Calculated properties

m-ZrO2 (-111) slab in vacuum (P21/c, 6 cation layers), clean surfaces, 2 Gd substituting for Zr and 1 O vacancy per 44 Å² cell, dopants in the subsurface (second) cation layer
functional: r2SCAN on r2SCAN+rVV10 geometries
remark: the same calculation in r2SCAN+rVV10 missed its lab check
segregation energy from the film's middle (negative if favorable): -0.311 eV per Gd